r2SCANh gives ordered Sn0.875Si0.125O2 in C2, monoclinic a theoretical density of 6.91 g/cc and an E_hull (compound itself excluded from the hull) of 86 meV/atom.
DFT (r2SCAN) predicts that TaGa in Pnma has a theoretical density of 12.82 g/cc, a cohesive energy of 5.65 eV per atom and an electronic DOS g(E_F) of 0.169 per eV per atom.
DFT (r2SCAN) predicts that Cu2ZnSnTeSe3 in Cm, monoclinic has a theoretical density of 5.74 g/cc, an E_hull (compound itself excluded from the hull) of 28 meV/atom and a cohesive energy of 3.20 eV per atom.
DFT (r2SCAN) predicts that ScHf4NbSi4 in Pm, monoclinic has a theoretical density of 9.02 g/cc, an E_hull (compound itself excluded from the hull) of 35 meV/atom, a cohesive energy of 6.27 eV per atom and an electronic DOS g(E_F) of 0.64 per eV per atom.
r2SCAN+rVV10 predicts that Ga2GeS in I-42d, tetragonal has a theoretical density of 4.65 g/cc, an E_hull (compound itself excluded from the hull) of 14 meV/atom and a cohesive energy of 3.67 eV per atom.
DFT (r2SCAN) predicts that BaMg2Sb2 in P-3m1, trigonal has a theoretical density of 4.38 g/cc, an E_hull (compound itself excluded from the hull) of -112 meV/atom and a cohesive energy of 3.08 eV per atom. In experiments on it, the density is 4.47 g/cm³ (Al2CaSi2 type, X-ray density).
DFT (r2SCAN) gives TlHgSe in C2/m, monoclinic a theoretical density of 8.91 g/cc, an E_hull (compound itself excluded from the hull) of 35 meV/atom and a cohesive energy of 1.97 eV per atom.
DFT (r2SCAN) predicts that CaLu16O24 in R3 (no spin) has a theoretical density of 9.38 g/cc and a cohesive energy of 7.08 eV per atom.